Calculated properties

## PbCa₃Ge₂O₈ in #5
DFT (PBEsol) results
ρ_calc: 4.961 g cm⁻³
nearest-neighbor distance averaged over all atoms: 1.938 Å
a: 6.376 Å
cell parameter along the b axis: 10.11 Å
unit cell dimension c: 6.997 Å
conventional unit cell angle β: 116.9 °